compound; symmetry; functional; remark; electron band mass [mₑ]
Sn₄SSeTe₂; Pm, No. 6; rev-vdW-DF2; doubtful: the gap is so narrow that the bands may be inverted; 0.10